Compound  Symmetry  Theory  Remark  Magnetic moment [μB/atom]
Th2Ti4H9  R3  DFT-r2SCAN  -  0.00
MoBrCl2  Cmc21  r2SCAN+rVV10  -  0.00
Cu2F5  C2/c  r2SCAN+rVV10  -  0.00
Na2NiC2  P-3m1  DFT-r2SCAN  -  0.00
MnIn2SnP4  I-4  DFT-r2SCAN  -  0.00
La2Pd9Ga8  R-3m  DFT-r2SCAN  -  0.00
La2CrO2I4  P21/m  r2SCAN+U  -  0.00
K2BeSnTe4  I-42m  DFT-r2SCAN  -  0.00
Na4TiS4  I-42m  r2SCAN+rVV10  -  0.00
VRuPt  Cmmm  DFT-r2SCAN  -  0.13
NaNiV2O6  Immm  DFT-r2SCAN  the magnetic order is undecided  0.10
La2(CN2)3  C2/m  DFT-PBE  -  0.00
LiAlF4  F-43m  DFT-HSE06  -  0.00
(C6H2O2Cl2)(Br2)  P-1  DFT-r2SCAN  -  0.00
PtI2  R-3  r2SCAN+D4  -  0.00
TmScTeS2  C2/m  DFT-r2SCAN  4f moments left out  0.00
TiH2  P63/mmc  DFT-r2SCAN  -  0.00
K2ReOF4  P4/mmm  DFT-r2SCAN  -  0.00
TeO2  P21  DFT-HSE06  -  0.00
Ti5Si2C3  R-3m  DFT-r2SCAN  -  0.00
NiPS  P21/c  DFT-r2SCAN  -  0.00
K3MnO3  P21/c  r2SCAN+U  -  0.00
Tl3PaS4  I-43m  r2SCAN+rVV10  -  0.00
FeCrO4  Cmcm  DFT-r2SCAN  -  0.67
Ba5Zn2Th2O11  I4/mmm  DFT-r2SCAN  -  0.00
fergusonite TbNbO4  -  DFT-PBE  4f moments left out  0.00
KCoIO6  P312  r2SCAN+U  the magnetic order is undecided  0.11
Mn3Fe3O8  R-3m  DFT-r2SCAN  -  0.64
LiTlZn2O4  I-42m  DFT-r2SCAN  -  0.00
Y7Rh3  P63mc  DFT-PBE  -  0.00
MnSbF8  C2  r2SCAN+U  -  0.00
K4TeI2  P4122  r2SCAN+rVV10  -  0.00